Calculated properties

Crystal & System & Functional & Remark & Fraction of the mode's kinetic energy on a C atom 1.48 Å from the defect's F atom & Fraction of the mode's kinetic energy on a C atom 1.66 Å from the defect's B atom & Squared amplitude of the normalised mass-weighted eigenvector on a C atom 1.71 Å from the defect B, larger of 2 such values & Proportion of the vibrational mode's kinetic energy localised on the boron of the defect & Fraction of the mode's kinetic energy on a C atom 1.71 Å from the defect's B atom (smaller fraction of 2 such atoms) & Proportion of the vibrational mode's kinetic energy localised on the fluorine of the defect \\
\hline
4H-SiC & B_Si–F_i pair, 4H polytype, charge 0, Cs symmetry, local vibrational mode: the 3rd highest of 4, in a phonon gap & r2SCAN meta-GGA & the structure may be metastable in r2SCAN & 0.23 & 0.17 & 0.09 & 0.07 & 0.06 & 0.05 \\